First-principles data

Q: What does r2SCAN+rVV10 with HSE06 band edges give for Mo vacancy in W7MoSe16 (P-6m2) (in the growth that favours it most)?
A: The defect formation energy of the +2 charge state for EF at the valence band edge is 4.17 eV, the defect formation energy of the +1 charge state for EF at the valence band edge is 3.49 eV, the defect formation energy of the 0 charge state for EF at the valence band edge is 3.45 eV, the defect formation energy of the -1 charge state for EF at the valence band edge is 3.94 eV, the defect formation energy of the -2 charge state for EF at the valence band edge is 4.95 eV and the defect formation energy of the -3 charge state for EF at the valence band edge is 6.46 eV.

Q: What does r2SCAN+rVV10 give for the (010) facet of Bi₂Ca₃O (Cmcm, #63) (Ca termination above Bi)?
A: The mean in-plane tensile surface stress is 0.2 N/m.

Q: What does r2SCAN with HSE06 band edges give for interstitial O in Sc2W3O12 (Pbcn) (remark: further charges may be stable)?
A: The (+1/0) CTL above the VBM is 0.99 eV, the (+1/0) CTL below the CBM is 4.76 eV, the (0/−2) CTL above the VBM is 3.08 eV and the (0/−2) CTL below the CBM is 2.67 eV.

Q: What does r2SCAN+rVV10 with HSE06 band edges give for Se vacancy in HgCd2SeS2 (Cmc21) (in the growth that favours it most) (remark: further charges may be stable)?
A: The defect formation energy of the +2 charge state for EF at the valence band edge is -0.08 eV and the defect formation energy of the 0 charge state for EF at the valence band edge is 1.35 eV.